DFT results

cubic Ir4Cu3O12 (#204), neutral interstitial Ir, 38-atom supercell, elemental reference states by PBEsol → E_form 3.5 eV
trigonal KRhTe2 (#164) by r²SCAN → lattice constant a 4.100 Å, length of lattice vector c 7.763 Å, volumetric mass density 5.835 g/cc, mean nearest-neighbour distance 2.901 Å, shortest interatomic distance 2.701 Å
ScSbS3 (P21/m), sheet, 1 layer by LDA → m_e* 0.60 m0
tetragonal MoSn2 (#140) by HSE12 → N(E) within ~0.4 eV of E_F 0.228 states/eV per atom